Q: What does PW91 give for HfRuN2 (P-6m2) (on the lattice of HfZrN2)?
A: The density of states within about 0.2 eV of the Fermi level is 0.917 states/eV per atom.

Q: What does DFT (PBEsol) give for ordered Ta0.5Nb0.5P (Pc) (ε_biax = -0.75% in the (001) plane)?
A: The lattice constant a is 4.655 Å, the lattice constant b is 4.655 Å, the lattice constant c is 6.141 Å, the density is 9.056 g/cm³, the mean distance to the nearest neighbour is 2.509 Å and the shortest distance from Nb to its first shell of neighbours is 2.508 Å.

Task: estimate the r2SCAN meta-GGA result for HfWN2 (P-6m2) (lattice parameters set to TiWN2 values).
Answer: density of states within about 0.2 eV of the Fermi level 0.172 states/eV per atom and mean Fermi velocity 3.149 10⁵ m/s

Experimentally, Zr (Im-3m) has a density of 6.44 g/cm³ (β, bcc, high-temperature phase) and a = 3.61 Å (β, bcc, above 840 C).
Q: What does DFT (PBEsol) give for β-Zr (Im-3m)?
A: The density is 6.949 g/cm³, the mean distance to the nearest neighbour is 3.048 Å, the lattice constant a is 3.520 Å and the mean distance from the Zr site to its 8 nearest neighbours is 3.048 Å.

Task: estimate the HSEsol result for MgCoTi2O6 (R3).
Answer: net magnetic moment 0.30 μB per atom

Task: estimate the r2SCAN meta-GGA result for TaMo2N3 (P-3m1) (9 GPa).
Answer: change in volume -2.497 %

Q: What does SevenNet-0 (machine-learned potential) give for hcp Rh (P6_3/mmc) (remark: without LO-TO splitting)?
A: The highest zone-center phonon frequency is 212 cm⁻¹.

Q: What does DFT (PBE) give for Pt2PdNiSi4 (Pm) (15 GPa)?
A: The density of states within about 0.2 eV of the Fermi level is 0.268 states/eV per atom.

Task: estimate the PET-OMAD-S (machine-learned potential) result for ordered ZrAs1.25P0.75 (Pm) (under +1.5% shear between [010] and [100]).
Answer: energy relative to the unstrained cell 1.441 meV/atom and shear stress 1.709 GPa

Experimentally, unstrained PbTiO3 (tetragonal, P4mm) has a highest zone-centre phonon of 794 cm⁻¹ (single crystal, A1(LO3) mode, Raman).
Q: What does DFT (PBEsol) give for tetragonal PbTiO3 (ε_biax = +1.6% in the (001) plane) (remark: without LO-TO splitting)?
A: The highest zone-center phonon frequency is 615 cm⁻¹.

Task: estimate the PET-OMat-S (machine-learned potential) result for KLiMnS2 (I-4m2) (remark: not the ground state).
Answer: formation energy -1.06 eV per atom

As measured, GeTe (R3m) has a highest zone-centre phonon of 123 cm⁻¹ (rhombohedral, A1 mode, Raman).
Task: estimate the r2SCAN meta-GGA result for alpha-GeTe (R3m) (remark: without LO-TO splitting).
Answer: highest zone-center phonon frequency 155 cm⁻¹

Q: What does DFT (PBE) give for Ni3AgCu2Sn2 (Pmm2) (ε_biax = +2.4% in the (001) plane)?
A: The longest distance from Cu to its first shell of neighbours is 3.135 Å and the strain normal to the (001) plane is -2.854 %.

Q: What does DFT (PBEsol) give for In6P5As (C222)?
A: The lattice constant a is 5.910 Å, the lattice constant b is 17.72 Å, the lattice constant c is 5.910 Å, the density is 4.930 g/cm³ and the mean distance to the nearest neighbour is 2.551 Å.

Task: estimate the PET-OMat-S (machine-learned potential) result for Sn3Si5C4Ge4 (Pm) (remark: without LO-TO splitting).
Answer: highest zone-center phonon frequency 814 cm⁻¹

Task: estimate the DFT (PBEsol) result for ZrNiAl-type HfRuP.
Answer: density of states within about 0.2 eV of the Fermi level 0.594 states/eV per atom

Task: estimate the PET-OMat-S (machine-learned potential) result for RhCu2Al6 (C2/m).
Answer: volume 16.6 Å³ per atom

Task: estimate the PBE+D3(BJ) result for MoReS4 (Cm) (ε_biax = -0.5% in the (100) plane).
Answer: volume 16.9 Å³ per atom

Q: What does MACE-MPA-0 (machine-learned potential) give for MgCd3Zn3O7 (Cm) (+0.8% uniaxial strain parallel to [001])?
A: The volume is 14.2 Å³ per atom.

Q: What does DFT (PBE) give for In2AlSb2As (P3m1) (ε_biax = +2.4% in the (0001) plane)?
A: The energy relative to the unstrained cell is 10.39 meV/atom and the mean in-plane stress, positive in tension is 2.087 GPa.

Q: What does MS2 give for GeBi2Sb2S7 (P3m1)?
A: The theoretical band gap is 0.59 eV.

Q: What does DFT (PBEsol) give for Ag4CuAl5 (P-6m2)?
A: The volume is 15.6 Å³ per atom.

Q: What does MACE-MPA-0 (machine-learned potential) give for PbZn4S5 (I-4m2)?
A: The formation energy is -0.68 eV per atom.

Q: What does GFN1-xTB (tight binding) give for NbSi5C6 (P3m1)?
A: The density of states within about 0.4 eV of the Fermi level is 0.297 states/eV per atom.